Crystal	System	Method	Remark	Result
amorphous In-Zn oxide (In:Zn = 1:2)	Zn atom (bonded to 4 O; 3.86 Å from the defect) at an O vacancy (charge +2; the missing O was bonded to 1 In and 3 Zn; nearest metals Zn at 1.9 Å, Zn at 2.3 Å, In at 2.3 Å, Zn at 2.6 Å and Zn at 2.9 Å)	HSE06 on r2SCAN geometries	such values missed their lab check; a learned potential made the glass	C_Q(⁶⁷Zn) 21.6 MHz
amorphous gallium zinc oxide with an atomic Ga:Zn ratio of 1:5	Zn atom (bonded to 4 O at 1.95 to 2.00 Å), defect-free, melt-quenched sample 6	HSE06 on r2SCAN geometries	such values missed their lab check; a learned potential made the glass	C_Q(⁶⁷Zn) 16.6 MHz
amorphous gallium zinc oxide with an atomic Ga:Zn ratio of 1:1	Zn atom (bonded to 3 O; to 4 O without the defect; 1.79 Å from the defect) at an O vacancy (charge 0; the missing O was bonded to 1 Ga and 2 Zn; nearest metals Ga at 1.5 Å, Zn at 1.6 Å, Zn at 1.8 Å, Zn at 2.9 Å and Zn at 3.8 Å)	DFT-r2SCAN	such values missed their lab check; a learned potential made the glass	C_Q(⁶⁷Zn) -24.1 MHz; η (EFG) 0.48
a-InGaZnO (In:Ga:Zn = 2:1:3)	Zn atom (bonded to 4 O; to 5 O without the defect; 2.35 Å from the defect) at an O vacancy holding one H (charge -1; as H on metal; the missing O was bonded to 3 In and 1 Zn; nearest metals In at 2.0 Å, In at 2.1 Å, Zn at 2.4 Å, Zn at 3.2 Å and Zn at 3.2 Å)	HSE06 on r2SCAN geometries	such values missed their lab check; a learned potential made the glass; it may ionize in a larger cell; metals trap two of the electrons, and in HSE06 such forms are almost never as stable as charge +1; includes a lasting rearrangement of the glass	C_Q(⁶⁷Zn) 18.6 MHz